Calculated properties

When TiTa2Si6 in C222 (-1% [010] uniaxial strain) is calculated with PBEsol, the DOS near E_F (about ±0.2 eV) is 0.233 states/eV per atom, the total energy per atom referenced to zero strain is 1.639 meV atom⁻¹ and the σ (uniaxial, tension positive) is -3.675 GPa.
We ran PBEsol on Nb3WC2 in Cm (+1% strain along [001], no Poisson relaxation) and found that its DOS near E_F (about ±0.2 eV) is 0.388 states/eV per atom, its total energy per atom referenced to zero strain is 1.840 meV atom⁻¹ and its σ (uniaxial, tension positive) is 4.680 GPa.
When hcp elemental cadmium is calculated with LDA, the DOS near E_F (about ±0.2 eV) is 0.210 states/eV per atom and the Fermi-surface average of v_F is 13.81 10⁵ m/s.
We ran PBE on PdPb2 in I4/mcm (+3% strain along [001], no Poisson relaxation) and found that its DOS near E_F (about ±0.2 eV) is 0.543 states/eV per atom, its total energy per atom referenced to zero strain is 5.818 meV atom⁻¹ and its σ (uniaxial, tension positive) is 2.462 GPa.
When Ag2CuSn in Pmn21 is calculated with PW91, the DOS near E_F (about ±0.2 eV) is 0.256 states/eV per atom.
In the lab, Fe3Ga (Fm-3m) shows an ordered moment of 2.18 μB (for Fe, 298 K, site D). We ran PBE on D03 Fe3Ga and found that its DOS near E_F (about ±0.2 eV) is 0.942 states/eV per atom, its Fermi-surface average of v_F is 2.537 10⁵ m/s, its spin polarisation of the electronic states near the Fermi level is -46.04 % and its largest local magnetic moment (spin contribution) is 2.393 μ_B.
When Zn2MnSi in Fm-3m (at 12 GPa) is calculated with r2SCAN (remark: doubtful), the DOS near E_F (about ±0.2 eV) is 0.526 states/eV per atom and the Fermi-surface average of v_F is 6.915 10⁵ m/s.
When hexagonal MnNiGe in P63/mmc (-3% uniaxial strain along [1-100]) is calculated with PBE, the DOS near E_F (about ±0.2 eV) is 0.696 states/eV per atom, the spin polarisation of the electronic states near the Fermi level is -16.13 %, the largest local magnetic moment (spin contribution) is 2.824 μ_B, the total energy per atom referenced to zero strain is 7.945 meV atom⁻¹ and the σ (uniaxial, tension positive) is -6.585 GPa.